DFT results

spin-polarised G0W0 from HSE06 gives CaV3O5 [P21/m] an energy of the lowest unoccupied d state relative to the CBM (G0W0 on HSE06) of 0.00 eV. spin-polarised G0W0 from HSE06 predicts that ScV2O6 [Cm, monoclinic] has an energy of the lowest unoccupied d state relative to the CBM (G0W0 on HSE06) of 0.00 eV. spin-polarised G0W0 from HSE06 predicts that grattarolaite (Fe3O3(PO4)) has an energy of the lowest unoccupied d state relative to the CBM (G0W0 on HSE06) of 0.00 eV. spin-polarised G0W0 from HSE06 gives SnVO4 [I41md, tetragonal] (start: HSE06) an energy of the lowest unoccupied d state relative to the CBM (G0W0 on HSE06) of 0.00 eV. spin-polarised G0W0 from HSE06 gives V3MoO6 [R-3, rhombohedral] (start: HSE06) an energy of the lowest unoccupied d state relative to the CBM (G0W0 on HSE06) of 0.00 eV. spin-polarised G0W0 from HSE06 gives TlFeO3 [Pnma] (start: HSE06) an energy of the lowest unoccupied d state relative to the CBM (G0W0 on HSE06) of 1.59 eV. spin-polarised G0W0 from HSE06 gives orthorhombic perovskite CaVO3 an energy of the lowest unoccupied d state relative to the CBM (G0W0 on HSE06) of 0.00 eV. spin-polarised G0W0 from HSE06 gives double perovskite Ba2NiMoO6 an energy of the lowest unoccupied d state relative to the CBM (G0W0 on HSE06) of 0.00 eV. spin-polarised G0W0 from HSE06 predicts that Mn2FeMoO6 [P1, triclinic] has an energy of the lowest unoccupied d state relative to the CBM (G0W0 on HSE06) of 0.00 eV. spin-polarised G0W0 from HSE06 gives Bi2CuFeO6 [R3] an energy of the lowest unoccupied d state relative to the CBM (G0W0 on HSE06) of 0.00 eV. spin-polarised G0W0 from HSE06 gives Mg4VO5 [R-3m, rhombohedral] (start: HSE06) an energy of the lowest unoccupied d state relative to the CBM (G0W0 on HSE06) of 1.15 eV. spin-polarised G0W0 from HSE06 predicts that AgVAs2S6 [P1, triclinic] has an energy of the lowest unoccupied d state relative to the CBM (G0W0 on HSE06) of 0.00 eV. spin-polarised G0W0 from HSE06 predicts that Mg2VO3 [P-3m1, trigonal] (start: HSE06) has an energy of the lowest unoccupied d state relative to the CBM (G0W0 on HSE06) of 1.25 eV. spin-polarised G0W0 from HSE06 predicts that YMoO3 [Pnma, orthorhombic] has an energy of the lowest unoccupied d state relative to the CBM (G0W0 on HSE06) of 0.00 eV. spin-polarised G0W0 from HSE06 predicts that AgCr3O8 [C2/m, monoclinic] has an energy of the lowest unoccupied d state relative to the CBM (G0W0 on HSE06) of 0.00 eV. spin-polarised G0W0 from HSE06 predicts that Fe2GeO4 [Fd-3m, cubic] has an energy of the lowest unoccupied d state relative to the CBM (G0W0 on HSE06) of 1.33 eV.